Task: estimate the r2SCAN meta-GGA result for Al19.5Si13.3Ta3.2O64 glass (remark: a learned potential made the glass).
Answer: energy of formation -3.002 eV per atom

Q: What does r²SCAN+D3 give for amorphous Ge38Te34.1Se27.9 (remark: a learned potential made the glass)?
A: The energy of formation is -0.0488 eV per atom.